crystal	space group	theory	remark	result
BeCN2	Pc, no. 7	HSE06	-	computed E_g (direct) 3.08 eV
lithium vanadium tungsten oxide LiV2WO6	R3, no. 146	r2SCAN	-	density 6.35 g/cm3; cohesive energy per atom 6.04 eV/atom
thortveitite-type indium digermanate	-	r²SCAN, averaged at 300 K	-	avg. m_h* 3.24 m_0
anti-Th3P4-type La4Sb3	-	r2SCAN	-	magnetization M 0.00 Bohr magnetons per atom
monoclinic yttrium nickelate perovskite	-	r²SCAN+U	-	magnetization M 0.20 Bohr magnetons per atom
K2Sn2Ge2O7	P-3m1, no. 164	r²SCAN with independent particles and HSE06's gap, at 589 nm	-	birefringence Δn at 589 nm for a photon energy below the direct gap 0.144; refractive index at 589 nm (for photon energies below the direct gap) 1.97
NbV2	P63/mmc	r2SCAN	-	E_form -0.06 eV/atom
intermetallic LaAuPb2	P4/nmm, no. 129	r²SCAN, intrinsic part, bands filled at 300 K	-	r2SCAN SHC -124 ħ/e S/cm; σ_SH (r2SCAN, spin ∥ spin current) 272 ħ/e S/cm
GeIBr	Pnma, no. 62	r2SCAN	-	atomic volume 34.5 Å³/atom
Bi(CO3)F	Fdd2, no. 43	HSE06	-	E_form -1.54 eV/atom
In7GeIrO7	R3m, no. 160	r2SCAN	-	atomic volume 16.4 Å³/atom
intermetallic BaPt2Al2	P4/nmm, no. 129	r²SCAN, for the best-conducting or the mean polarisation	above a zero of ε1 at 3.11 eV that is too damped to count	lowest plasmon energy for the most conductive or the average polarisation 12.18 eV
CsClF2	P4/mmm, no. 123	r²SCAN+rVV10	-	computed electronic band gap 3.49 eV
CsY(SO3)2	Pa-3, no. 205	r2SCAN	-	E_form -2.18 eV/atom
AgTiO2F	Ima2, no. 46	optB86b-vdW	-	E_form -2.34 eV/atom
sodium silver praseodymium bromide NaAg2Pr3Br12	P3, no. 143	r²SCAN+rVV10	-	density 5.54 g/cm3